Simulation summary

- LiSrP₃O₉ [P-1, No. 2]: DFT-HSE06 calculated Eg 7.64 eV
- CdSb₂S₃Br₂ [C2/m, No. 12]: r2SCAN+rVV10 calculated Eg 1.69 eV
- Zr₂TiCu [P4/mmm, No. 123]: DFT-r2SCAN calculated Eg 0.00 eV
- Sc₂ZrNiAu₂Al₃ [Amm2, No. 38]: DFT-r2SCAN calculated Eg 0.00 eV